amorphous-phase InGaZnO4, O atom (bonded to 1 Ga and 2 Zn; 3.95 Å from the defect) at an O vacancy holding one H (charge -1; as H on metal; the missing O was bonded to 1 In, 1 Ga and 2 Zn; nearest metals Zn at 1.9 Å, Zn at 2.1 Å, In at 2.7 Å, Ga at 2.7 Å and Zn at 3.1 Å) / LAK on r2SCAN geometries (remark: such values missed their lab check; a learned potential made the glass; metals trap two of the electrons, and in HSE06 such forms are almost never as stable as charge +1) / ¹⁷O quadrupole coupling constant (C_Q) 5.54 MHz